First-principles data

formula	space group	case	theory	Debye temperature from elastic constants [K]	expt.
CsNaInBi	R3m	-	PBEsol	108.9	-
LaCN2F	Cmcm	-	PBEsol	403.0	-
Ni	-	-	r²SCAN	510.9	Debye temperature = 450 K (calorimetric, low-temperature limit)
ZnTiN2	I-42d	-	PBEsol	501.4	-
Hf2RuNiBi2	I-42d	-	PBEsol	266.1	-
K2S5	C2/m	-	r²SCAN	270.6	-
YFe	P63/mmc	-	HSE06	343.3	-
Pd2CuSn	P4/mmm	-	HSE06	288.6	-
ScPbIO6	P312	-	r²SCAN	347.6	-
CaGeAs2O8	C2/m	-	r²SCAN	502.4	-
Pt10SnPb	Pmmm	-	PBEsol	216.4	-
Na2AlFeO4	P2/m	-	MACE-MPA-0 (machine-learned potential)	662.6	-
PtAg3	P63/mmc	started as Cmcm	PET-OMAD-S (machine-learned potential)	180.0	-
BiSbO4	Cmmm	-	PET-MAD-S 1.6 (machine-learned potential)	372.8	-
CrGa	P4/nmm	-	HSE06	488.3	-
TiZrCN	P4/mmm	-	PBEsol	816.1	-
Si13C	Imm2	-	MEAM (force field)	650.3	-
Pd2P	Cmc21	-	r²SCAN	257.8	-
CsCoS2	R3m	-	PBEsol	342.3	-
Rb4CdAs2	R-3m	lattice parameters set to K4CdAs2 values	PBEsol	139.8	-
CaLaPt2Si4	Amm2	on the lattice of CaLaNi2Si4	PBEsol	364.4	-
PbTaNO2	P4/mmm	lattice parameters set to BaTaNO2 values	PBEsol	434.6	-
GeSi7	P-4m2	-	GFN1-xTB (tight binding)	495.0	-
Ta2Nb2Ir5	Immm	-	PBEsol	336.2	-